HgHfPd (space group P4/nmm, tetragonal)
functional: LDA
N(E) within ~0.2 eV of EF: 0.510 states/eV per atom

Ti₄ZnAlN₂ (space group P-6m2, hexagonal)
functional: PBEsol
N(E) within ~0.2 eV of EF: 0.421 states/eV per atom
polycrystalline shear modulus in the Voigt-Reuss-Hill approximation: 113.7 GPa
isotropic Young's modulus in the Voigt–Reuss–Hill (VRH) scheme: 275.7 GPa
C11: 317.6 GPa
C12: 72.93 GPa
C13: 95.07 GPa

GePb₂C₂Sn (space group P3m1, trigonal)
functional: PBEsol
N(E) within ~0.2 eV of EF: 0.447 states/eV per atom
polycrystalline shear modulus in the Voigt-Reuss-Hill approximation: 13.62 GPa
isotropic Young's modulus in the Voigt–Reuss–Hill (VRH) scheme: 38.20 GPa
C11: 122.6 GPa
C12: 46.87 GPa
C13: 43.47 GPa

rhombohedral Ni₃S₂
functional: HISS
N(E) within ~0.2 eV of EF: 0.297 states/eV per atom

MnP-type PdSi, -1.2% strain applied along the [001] axis
functional: HSE06
N(E) within ~0.2 eV of EF: 0.192 states/eV per atom
E_strained − E_unstrained: 0.769 meV atom⁻¹
σ_uniaxial (tensile > 0): -1.544 GPa

inverse Heusler Mn₂FeAl (space group F-43m, cubic), constrained to the Mn₂FeGa lattice
functional: r²SCAN
N(E) within ~0.2 eV of EF: 0.698 states/eV per atom
mean Fermi velocity ⟨vF⟩: 2.259 10⁵ m/s
spin polarization P close to the Fermi level: 10.55 %
maximum atom-resolved spin moment: 3.306 Bohr magnetons

ScRh3B2 (space group P6/mmm), +3% shear strain between [0001] and [1-100]
functional: r²SCAN
N(E) within ~0.2 eV of EF: 0.392 states/eV per atom
E_strained − E_unstrained: 3.982 meV atom⁻¹
τ: 3.382 GPa

VTiSi (space group I4/mmm, tetragonal)
functional: HSE03
N(E) within ~0.2 eV of EF: 0.600 states/eV per atom